DFT results

r²SCAN with spin–orbit coupling run on BaZnGe in P63/mmc, r2SCAN structure finished: average Fermi velocity = 4.90 ×10⁵ m/s